We ran GGA-PBEsol on ScInN2 [R-3m] (-2.4% biaxial strain in the (0001) plane) and found that its mean in-plane stress (negative in compression) is -11.59 GPa. We ran LDA on ZrSi5N8 [I-4] (+1.5% biaxial strain in the (001) plane, other dimensions held) and found that its mean in-plane stress (negative in compression) is 7.895 GPa. We ran GGA-PBE on O6Si2Sn [#21] ((100) biaxial strain, ε = +3%) and found that its mean in-plane stress (negative in compression) is 3.553 GPa. We ran revPBE on Ir2ZnB2 [I4/mmm] (-3.6% biaxial strain in the (001) plane) and found that its mean in-plane stress (negative in compression) is -10.03 GPa. When AuGa2Zn2 [#37] (-1.5% (010) biaxial strain, out-of-plane dimension fixed) is calculated with GGA-PBE (remark: doubtful), the mean in-plane stress (negative in compression) is -2.049 GPa. We ran BLYP on Mg14AlSb [P-6m2] (-3.6% biaxial strain in the (10-10) plane, other dimensions held) and found that its mean in-plane stress (negative in compression) is -3.660 GPa. When ordered Hf0.5Ti0.5O2 [#12] (+1.6% (001) biaxial strain, out-of-plane dimension fixed) is calculated with GGA-PBEsol, the mean in-plane stress (negative in compression) is 6.426 GPa. We ran GGA-PBE on Hf2ZrTiO8 [P-42m] (-1.5% biaxial strain in the (001) plane) and found that its mean in-plane stress (negative in compression) is -6.555 GPa. When Ag2AuIn [#156] ((11-20) biaxial strain, ε = -2.4%) is calculated with GGA-PBE, the mean in-plane stress (negative in compression) is -1.394 GPa. We ran r²SCAN on Ba2SrHfTi2O9 [Cmmm] (-2% biaxial strain in the (001) plane) and found that its mean in-plane stress (negative in compression) is -8.277 GPa. We ran GGA-PBEsol on ClCuInP [#24] (+2% (001) biaxial strain, out-of-plane dimension fixed) (remark: doubtful) and found that its mean in-plane stress (negative in compression) is 2.245 GPa. When R8 germanium [#148] ((11-20) biaxial strain, ε = -1.5%) is calculated with Tersoff (force field) (remark: doubtful), the mean in-plane stress (negative in compression) is -3.882 GPa. We ran GGA-PBE on ordered Sr0.5Ca0.5CuO2 [#139] ((001) biaxial strain, ε = +1%) (remark: doubtful) and found that its mean in-plane stress (negative in compression) is 3.577 GPa. We ran r²SCAN on GeSi5 [#8] ((001) biaxial strain, ε = +2.4%) and found that its mean in-plane stress (negative in compression) is 4.490 GPa. When R-Nb2O5 [C2/m] (-2% biaxial strain in the (001) plane) is calculated with GGA-PBE, the mean in-plane stress (negative in compression) is -6.999 GPa. When In3Sb [Pmm2] (-2.4% biaxial strain in the (100) plane) is calculated with r²SCAN, the mean in-plane stress (negative in compression) is -1.642 GPa. When trigonal platinum dibismuthide [#157] ((0001) biaxial strain, ε = -4.5%) is calculated with LDA, the mean in-plane stress (negative in compression) is -5.638 GPa. When AgIn4AuSn4 [C2] (+1.6% biaxial strain in the (010) plane) is calculated with GGA-PBEsol, the mean in-plane stress (negative in compression) is 0.677 GPa. When Sn2Si3Ge5 [I-4m2] (+1.2% biaxial strain in the (001) plane) is calculated with vdW-DF, the mean in-plane stress (negative in compression) is 1.115 GPa. When t-hafnia ((001) biaxial strain, ε = +3%) is calculated with GGA-PBEsol, the mean in-plane stress (negative in compression) is 16.71 GPa. When Ag3CuIn8 [#21] (-4.5% (001) biaxial strain, out-of-plane dimension fixed) is calculated with r²SCAN, the mean in-plane stress (negative in compression) is -9.952 GPa. When α-Si3N4 [P31c] (+2.4% biaxial strain in the (11-20) plane) is calculated with GGA-PBE, the mean in-plane stress (negative in compression) is 10.40 GPa. When Cu3Se2Te [#156] ((0001) biaxial strain, ε = +1%) is calculated with GGA-PBEsol (remark: doubtful), the mean in-plane stress (negative in compression) is 1.376 GPa. When Pb3Sr [#221] ((001) biaxial strain, ε = -1%) is calculated with GGA-PBEsol, the mean in-plane stress (negative in compression) is -0.585 GPa. When In2N6ScY3 [#47] (+3% (001) biaxial strain, out-of-plane dimension fixed) is calculated with r²SCAN, the mean in-plane stress (negative in compression) is 11.27 GPa. When titanium orthosilicate [#5] ((001) biaxial strain, ε = +1%) is calculated with WC, the mean in-plane stress (negative in compression) is 1.490 GPa. When pyrochlore AgTaO3 [Fd-3m] (+2.4% biaxial strain in the (110) plane) is calculated with r²SCAN, the mean in-plane stress (negative in compression) is 6.123 GPa. When ordered Sn0.25Si0.75O2 [#5] ((001) biaxial strain, ε = +3%) is calculated with MACE-MPA-0 (machine-learned potential), the mean in-plane stress (negative in compression) is 2.474 GPa. When ordered VW0.5Mo0.5Te4 [#25] ((010) biaxial strain, ε = -1.5%) is calculated with rev-vdW-DF2, the mean in-plane stress (negative in compression) is -2.070 GPa. When PtSn4-type IrSn4 ((001) biaxial strain, ε = -0.75%) is calculated with r²SCAN, the mean in-plane stress (negative in compression) is -1.174 GPa. When rubidium tetrafluoroferrate(III) [#123] ((001) biaxial strain, ε = +3%) is calculated with r²SCAN, the mean in-plane stress (negative in compression) is 4.110 GPa. We ran GGA-PBEsol on ordered ScIn0.5Ga0.5O3 [#146] (+2% (11-20) biaxial strain, out-of-plane dimension fixed) and found that its mean in-plane stress (negative in compression) is 7.363 GPa.